[DD-RSH-CAM with spin-orbit coupling] rhombohedral NaHTe [No. 160]: computed excess of the least direct gap over the band gap by DD-RSH-CAM = 0.59 eV
[r²SCAN+rVV10] tetragonal AlInK2Te4 [No. 121]: volume = 32.9 Å³ per atom
[r²SCAN] Na2Ni3S4 [Fmmm]: volume = 18.1 Å³ per atom
[r²SCAN+rVV10] monoclinic LuCBr [No. 12]: formation energy = -1.23 eV per atom
[GGA-PBEsol] tetragonal In5RhCa [No. 123]: phonon-limited resistivity at 300 K = 14.8 μΩ cm
[GGA-PBEsol] tetragonal Pt4SiH2 [No. 123]: formation energy = -0.19 eV per atom
[HSE06] orthorhombic CdLi2TeI2 [No. 44]: computed least direct gap = 3.30 eV
[r²SCAN+rVV10] orthorhombic CaLiSb [No. 62]: density = 3.86 g/cm³, energy above competing phases = -89 meV/atom, cohesive energy = 3.32 eV/atom